First-principles data

When HfCl4 adsorbed on a full inhibitor layer of pyrrole (bound by pyrrole → C4H4N* + ½ H2; 4.0 per nm²) on bare Cu(111) (1.48 nm² cell) is calculated with r²SCAN+rVV10 (remark: the inhibitors move aside, over an unknown barrier), the closest Cl···Cu contact, Cl of the molecule to Cu of the surface is 2.45 Å, the shortest distance from the molecule's Hf to an inhibitor's N is 2.21 Å, the Hf height of the precursor above the pristine layer's top heavy atom is 0.2 Å and the Bader charge of the adsorbate is -0.07 e.